Simulation summary

| Crystal | System | Method | Remark | ⁶⁷Zn C_Q [MHz] | Electric-field-gradient (EFG) asymmetry η |
|---|---|---|---|---|---|
| amorphous InGaZnO4 of low density (5.24 g/cm³) | Zn atom (bonded to 4 O; 3.99 Å from the defect) at interstitial H (charge -1; as a hydroxyl; nearest metals Zn at 2.6 Å, In at 2.7 Å, In at 2.7 Å, Ga at 3.0 Å and Ga at 3.3 Å) | r²SCAN | such values missed their lab check; a learned potential made the glass; metals trap two of the electrons, and in HSE06 such forms are almost never as stable as charge +1; includes a lasting rearrangement of the glass | -22.8 | 0.32 |